{"compound": "hexagonal TaMoSe4", "space_group": "P-6m2", "system": "chlorine at the selenium position (next to 3 Ta), substitution level 1/16", "method": "vdW-DF2", "DOS within ~0.4 eV of E_F [states/eV per atom]": 0.255}
{"compound": "trigonal Ba3ZrSn2O9", "space_group": "P-3m1", "system": "neutral barium-site vacancy (site 2 of 2), 45-atom host supercell", "method": "AM05", "remark": "doubtful: the moment doesn't fit the electron count, so bands are partly filled on this k-mesh", "total magnetic moment per cell [Bohr magnetons]": 1.642, "highest spin moment of any atom [Bohr magnetons]": 0.075}